DFT results

| Crystal | Space group | Case | Theory | Result |
|---|---|---|---|---|
| HfAuGeSi | P4/nmm | on the lattice of HfCuGeSi | LDA | density of states within about 0.2 eV of the Fermi energy 0.379 states/eV per atom |
| tetragonal Ti<sub>4</sub>CoHg<sub>3</sub> | P4/mmm, No. 123 | with the lattice vectors of Ti<sub>4</sub>CoZn<sub>3</sub> | r²SCAN | density of states within about 0.2 eV of the Fermi energy 1.092 states/eV per atom; elastic stiffness c11 278.6 GPa; elastic stiffness c12 237.7 GPa; elastic stiffness c13 253.0 GPa; elastic stiffness c33 278.9 GPa; elastic stiffness c44 -407.9 GPa |
| Br6 Tl2 W1 | Fm-3m | - | PBEsol | density of states within about 0.2 eV of the Fermi energy 0.986 states/eV per atom |
| orthorhombic La<sub>2</sub>Ag<sub>3</sub>Pd | Pmm2, No. 25 | with the lattice vectors of La<sub>2</sub>Ag<sub>3</sub>Ni | r²SCAN | density of states within about 0.2 eV of the Fermi energy 0.709 states/eV per atom |
| tetragonal Nb<sub>3</sub>Mo<sub>2</sub>Cu | P4/mmm, No. 123 | - | HISS | density of states within about 0.2 eV of the Fermi energy 0.676 states/eV per atom |
| Hf3Sn | Pm-3m | - | MVS | density of states within about 0.2 eV of the Fermi energy 0.715 states/eV per atom; average electron speed at the Fermi level 3.053 10⁵ m/s |
| orthorhombic RuRhCo<sub>6</sub> | Pmm2, No. 25 | (001) biaxial strain, ε = -1% | r²SCAN | density of states within about 0.2 eV of the Fermi energy 0.939 states/eV per atom; spin polarization ratio near the Fermi energy -32.29 %; maximum atom-resolved spin moment 1.878 μ_B |
| MgSn2P2 | R-3m | - | PBEsol | density of states within about 0.2 eV of the Fermi energy 0.271 states/eV per atom; G<sub>Hill</sub> 31.18 GPa; isotropic Young's modulus in the Voigt–Reuss–Hill (VRH) scheme 79.46 GPa; elastic stiffness c11 107.5 GPa; elastic stiffness c12 44.85 GPa; elastic stiffness c13 37.72 GPa |
| V2TiS4Se2 | P3m1 | on the lattice of V2CrS4Se2 | r2SCAN+rVV10 | density of states within about 0.2 eV of the Fermi energy 0.212 states/eV per atom; spin polarization ratio near the Fermi energy -39.80 %; maximum atom-resolved spin moment 1.045 μ_B |
| hexagonal ScTe (scandium monotelluride) | P6<sub>3</sub>/mmc, No. 194 | (10-10) biaxial strain, ε = -0.75% | HSE06 | density of states within about 0.2 eV of the Fermi energy 0.414 states/eV per atom; strain energy per atom 0.832 meV per atom; average in-plane stress (σ<sub>xx</sub> + σ<sub>yy</sub>)/2 (tensile > 0) -0.731 GPa |
| Cd3S2Te | Immm | - | HSE06 | density of states within about 0.2 eV of the Fermi energy 0.067 states/eV per atom |
| tetragonal yttrium disilicide | - | (001) biaxial strain, ε = +2.4% | r²SCAN | density of states within about 0.2 eV of the Fermi energy 0.444 states/eV per atom; strain energy per atom 3.134 meV per atom; average in-plane stress (σ<sub>xx</sub> + σ<sub>yy</sub>)/2 (tensile > 0) 0.180 GPa |